{"compound": "Zn7Mo", "space_group": "Fm-3m", "system": "(100) surface plane", "method": "r²SCAN", "work function [eV]": 4.33}
{"compound": "TaNiB", "space_group": "Cmcm", "system": "(150) surface, no spin", "method": "r2SCAN+rVV10", "work function [eV]": 4.77}
{"compound": "PbHgPd3Se2", "space_group": "R-3m", "system": "(0001) surface plane", "method": "r²SCAN", "work function [eV]": 4.34}
{"compound": "SrAu2Al5", "space_group": "Immm", "system": "(001) surface", "method": "r²SCAN", "work function [eV]": 3.40}
{"compound": "Cu13Pt2", "space_group": "P-1", "system": "(-211) surface plane", "method": "r²SCAN", "work function [eV]": 4.93}
{"compound": "Zr3P", "space_group": "P42/n", "system": "(111) surface plane", "method": "r²SCAN", "work function [eV]": 3.59}
{"compound": "AlSc3C4", "space_group": "Immm", "system": "(112) surface plane", "method": "GGA-PBEsol", "work function [eV]": 3.52}
{"compound": "HfNi3", "space_group": "R-3m", "system": "(10-11) surface, no spin", "method": "r2SCAN+rVV10", "work function [eV]": 4.68}